With BEEF-vdW, we obtain for the Cu(Zn) defect (site 3 of 4) in Cd₃Zn₄O₇ in Cm, monoclinic (1-in-12 replacement) a total spin magnetic moment of the cell of 1.08 μB and a highest spin magnetic moment among all atomic sites of 0.574 μB.
With HSE06, we obtain for the neutral Cl(S) defect in Mn₂SCl₂ in C2/m, monoclinic (30-atom host supercell) (remark: doubtful) a total spin magnetic moment of the cell of 0.000 μB and a highest spin magnetic moment among all atomic sites of 4.477 μB.
With HSE12s, we obtain for the Cl(S) defect (next to 2 Ta and 1 V) in Ta₂MoVS₈ in Pmm2, orthorhombic (with 6.25% chlorine) (remark: doubtful: the cells may be in different spin or electronic states, so their differences needn't come from the stated change) a total spin magnetic moment of the cell of 3.914 μB.
Calculations on Cd substituting for Bi in MnBi2S4 in I41/amd (1 in 8) with DD-r2SCANH (remark: doubtful) yield a total spin magnetic moment of the cell of 0.500 μB and a highest spin magnetic moment among all atomic sites of 4.305 μB.
With r2SCAN, we obtain for the In(Zn) defect (site 1 of 2) in zinc telluride in Pmmn, orthorhombic (1-in-12 replacement) (remark: doubtful) a total spin magnetic moment of the cell of 0.222 μB and a highest spin magnetic moment among all atomic sites of 0.033 μB.
With r2SCAN, we obtain for the neutral Va(P) defect (next to 3 Al and 1 In) in In₄Al₃P₂As₅ in P1, triclinic (28-atom host supercell) (remark: doubtful) a total spin magnetic moment of the cell of 0.333 μB and a highest spin magnetic moment among all atomic sites of 0.042 μB.
Calculations on the Al(Co) defect in alpha-cobalt in P6₃/mmc, hexagonal (1-in-36 replacement) with r2SCAN+rVV10 (remark: doubtful) yield a total spin magnetic moment of the cell of 59.71 μB.
Calculations on the neutral Va(Sr) defect in Sr₃NiPtO₆ in R3̄c, rhombohedral (44-atom host supercell) with r2SCAN+rVV10 yield a total spin magnetic moment of the cell of 10 μB and a highest spin magnetic moment among all atomic sites of 1.866 μB.
Calculations on the As(Mo) defect in barium molybdate in C2/c, monoclinic (1-in-4 replacement) with r2SCAN yield a total spin magnetic moment of the cell of 1 μB and a highest spin magnetic moment among all atomic sites of 0.201 μB.
With r2SCAN, we obtain for the P(O) defect in wurtzite beryllium oxide (with 4.17% phosphorus) a total spin magnetic moment of the cell of 1 μB and a highest spin magnetic moment among all atomic sites of 0.296 μB.
Calculations on a neutral Cd vacancy (site 1 of 4) in MgCd2Te3 in Cm (36-atom cell) with PBEsol+D3(BJ) (remark: doubtful: the moment doesn't fit the electron count, so bands are partly filled on this k-mesh) yield a total spin magnetic moment of the cell of 0.736 μB and a highest spin magnetic moment among all atomic sites of 0.197 μB.
With r2SCAN, we obtain for the As(Sn) defect (6-fold site) in tritin octafluoride in P2₁/c, monoclinic (1-in-12 replacement) a total spin magnetic moment of the cell of 1 μB.
Calculations on the Hg(In) defect in InGaSe₂ in Pmma, orthorhombic (1-in-8 replacement) with HSE06+D3(BJ) (remark: doubtful) yield a total spin magnetic moment of the cell of 0.500 μB and a highest spin magnetic moment among all atomic sites of 0.060 μB.
With HSE12s, we obtain for Mn substituting for Sn in Fe3Sn in P63/mmc (1 in 6) (remark: doubtful: the cells may differ in a second way, such as a distortion that only some of them made, so their differences needn't come from the stated change) a total spin magnetic moment of the cell of 61.58 μB and a highest spin magnetic moment among all atomic sites of 4.178 μB.
Calculations on the Bi(Si) defect (6-fold site) in BaSi₄O₉ in P6̄c2, hexagonal (1-in-8 replacement) with LDA yield a total spin magnetic moment of the cell of 1 μB and a highest spin magnetic moment among all atomic sites of 0.223 μB.
With rVV10, we obtain for a neutral Br vacancy (site 3 of 4) in MoBr3 in Pmmn (32-atom cell) a total spin magnetic moment of the cell of 1 μB and a highest spin magnetic moment among all atomic sites of 1.858 μB.
With r2SCAN, we obtain for a neutral Mn vacancy in ScMnAsO in P4/nmm (32-atom cell) (remark: doubtful) a total spin magnetic moment of the cell of 26.97 μB.
With r2SCAN, we obtain for the neutral Va(Mo) defect in KFeMo₂O₈ in P3̄, trigonal (36-atom host supercell) (remark: doubtful: two programs disagree under PBEsol) a total spin magnetic moment of the cell of 15 μB.
With r2SCAN, we obtain for the Zr(I) defect (site 2 of 4) in NaAuI₄O₁₂ in P1, triclinic (1-in-8 replacement) a total spin magnetic moment of the cell of 1 μB and a highest spin magnetic moment among all atomic sites of 0.283 μB.
Calculations on the neutral Va(Cs) defect (next to 4 F and 2 H) in Cs₅HF₄ in I4/m, tetragonal (30-atom host supercell) with r2SCAN yield a total spin magnetic moment of the cell of 1 μB and a highest spin magnetic moment among all atomic sites of 0.339 μB.
Calculations on the Pb(Ga) defect in Y₂Co₂Ga in C2/m, monoclinic (1-in-6 replacement) with PBEsol (remark: doubtful) yield a total spin magnetic moment of the cell of 5.145 μB.
Calculations on P substituting for O (next to 1 Te) in Bi6TeO12 in R-3 (1 in 24) with r2SCAN yield a total spin magnetic moment of the cell of 1 μB and a highest spin magnetic moment among all atomic sites of 0.475 μB.
Calculations on the Li(Cd) defect (site 2 of 3) in Cd₃PCl₃ in Pm, monoclinic (1-in-12 replacement) with PBEsol (remark: doubtful) yield a total spin magnetic moment of the cell of 0.333 μB and a highest spin magnetic moment among all atomic sites of 0.069 μB.
Calculations on a neutral At vacancy in MgH4O2At2 in C2/m (36-atom cell) with rMGGAC yield a total spin magnetic moment of the cell of 1.006 μB and a highest spin magnetic moment among all atomic sites of 0.095 μB.
Calculations on V substituting for Sn in Cd2SnO4 in Pbam (1 in 4) with r2SCAN+rVV10 yield a total spin magnetic moment of the cell of 1 μB and a highest spin magnetic moment among all atomic sites of 0.859 μB.
With PBEsol, we obtain for the neutral Va(Mn) defect in potassium manganese chloride in I4/mcm, tetragonal (30-atom host supercell) a total spin magnetic moment of the cell of 3 μB and a highest spin magnetic moment among all atomic sites of 4.243 μB.
With r2SCAN+D3(BJ), we obtain for the Si(Ga) defect (site 5 of 6) in Ga₆TeSe₂S₃ in P3m1, trigonal (with 5.56% silicon) (remark: doubtful) a total spin magnetic moment of the cell of 0.250 μB and a highest spin magnetic moment among all atomic sites of 0.016 μB.
With BLYP, we obtain for Ga substituting for Sn in a sheet of SnSe (1 in 18) (remark: doubtful) a total spin magnetic moment of the cell of 0.486 μB and a highest spin magnetic moment among all atomic sites of 0.106 μB.
Calculations on a neutral S-on-Ga antisite (site 7 of 8) in Ga8TeSe5S2 in P3m1 (48-atom cell) with rVV10 (remark: doubtful: the moment doesn't fit the electron count, so bands are partly filled on this k-mesh) yield a total spin magnetic moment of the cell of 0.795 μB and a highest spin magnetic moment among all atomic sites of 0.189 μB.
With r2SCAN, we obtain for the Mo(Ta) defect (site 2 of 2) in LuScTa₂O₈ in P2, monoclinic (1-in-4 replacement) a total spin magnetic moment of the cell of 1 μB and a highest spin magnetic moment among all atomic sites of 0.832 μB.
With vdW-DF-cx, we obtain for the neutral Hᵢ defect in MgZn₂Se₂Te in P2₁, monoclinic (24-atom host supercell) (remark: doubtful) a total spin magnetic moment of the cell of 0.332 μB and a highest spin magnetic moment among all atomic sites of 0.055 μB.
With PBEsol, we obtain for the Ge(Al) defect (site 3 of 4) in Al₂PAs in R3, rhombohedral (1-in-16 replacement) (remark: doubtful: the moment doesn't fit the electron count, so bands are partly filled on this k-mesh) a total spin magnetic moment of the cell of 0.852 μB and a highest spin magnetic moment among all atomic sites of 0.087 μB.